HSE06 ΔSCF on r2SCAN+rVV10 geometries gives an O atom (in C4H12NO3Si; bonded to C and O; accepting an H bond from O) of the adsorbed product of the step O-SiMe2(NMe2)* + O3 → O-SiMe(NMe2)(CH2-OOOH)* (earlier: SiMe2(NMe2)2 binds at O-H and loses NMe2 as HNMe2) on α-cristobalite SiO2(101) with 4.9 single silanols per nm² (coverage 0.61 per nm²) (remark: not checked against measurements; the product may have lower forms) an O 1s CLS vs. O-bonded O in gas-phase O3 of -2.28 eV.